compound  space group  system  measured  method  remark  surface energy [J/m²]
As2STe2  Cm  (010) surface, 5.9 Å film  -  DFT (LDA)  doubtful: it includes the strain energy of another functional's geometry  0.40
ordered Ga0.5Al0.5P(11-20) surface  P3m1  d_slab = 3.9 Å  -  PW91  doubtful: it includes the strain energy of another functional's geometry  0.66
ordered Hf0.5Ti0.5N(110) surface  P4/mmm  d_slab = 11.1 Å  -  PET-OMat-S (machine-learned potential)  -  1.12
VLiO2(11-20) surface  R-3m  d_slab = 8.3 Å  -  AM05  -  1.23
CuCo(11-20) surface  P-6m2  d_slab = 9.9 Å  -  RPBE  doubtful: it includes the strain energy of another functional's geometry  2.15
AgCo(11-20) surface  P-6m2  d_slab = 7.9 Å  -  DFT (LDA)  -  1.33
C49-titanium disilicide(001) surface  -  d_slab = 7.2 Å  -  DFT (PBEsol)  -  1.95
bcc elemental tantalum(001) surface  -  d_slab = 10.0 Å  Ta (bcc, Im-3m): mean surface energy = 2.9 J/m² (best value, extrapolated to 0 K)  DFT (PBEsol)  -  2.76
Ti2Ag  I4/mmm  (110) surface, 12.1 Å film  -  DFT (LDA)  -  2.20
Cu3Al  Pmmn  (001) surface, 9.1 Å film  -  DFT (PBE)  -  1.28
Zn2CdTe3(100) surface  I-4m2  d_slab = 6.6 Å  -  DFT (PBEsol)  -  0.32
VTiO4(100) surface  I-4m2  d_slab = 3.7 Å  -  DFT (PBEsol)  -  0.53
IrTiO4(010) surface  Cmmm  d_slab = 9.7 Å  -  revPBE  doubtful: it includes the strain energy of another functional's geometry  0.73
CdInAlO4  R3m  (11-20) surface, 6.7 Å film  -  DFT (PBE)  -  0.74
rutile HfO2  P42/mnm  (110) surface, 13.8 Å film  -  MACE-MPA-0 (machine-learned potential)  -  0.87
lutetium disilicide(11-20) surface  P6/mmm  d_slab = 4.1 Å  -  DFT (PBE)  -  0.91
W4Ti(100) surface  C2/m  d_slab = 6.4 Å  -  MACE-MPA-0 (machine-learned potential)  -  3.61
ordered Hf0.5Zr0.5Se2(11-20) surface  R-3m  d_slab = 9.9 Å  -  PET-OMat-S (machine-learned potential)  -  -0.37
ordered Ga0.2Al0.8P(100) surface  Imm2  d_slab = 3.9 Å  -  revPBE+D3(BJ)  doubtful: it includes the strain energy of another functional's geometry  1.07
Pd  Fm-3m  (111) surface, 13.4 Å film  Pd (fcc, Fm-3m): mean surface energy = 2.1 J/m²  MACE-MPA-0 (machine-learned potential)  -  1.35
ordered Cs0.5Rb0.5F(11-20) surface  R-3m  d_slab = 8.4 Å  -  PBE+D3  doubtful: it includes the strain energy of another functional's geometry  0.38
beta-Ge3N4  P63/m  (0001) surface, 7.8 Å film  -  PET-OMat-S+D3(BJ) (machine-learned potential)  -  2.26
BiSn(100) surface  I-4m2  d_slab = 15.5 Å  -  DFT (r2SCAN)  doubtful: it includes the strain energy of another functional's geometry  0.30
ordered Cd0.8Zn0.2S0.6Se0.4(100) surface  Imm2  d_slab = 6.2 Å  -  DFT (r2SCAN)  doubtful: it includes the strain energy of another functional's geometry  0.43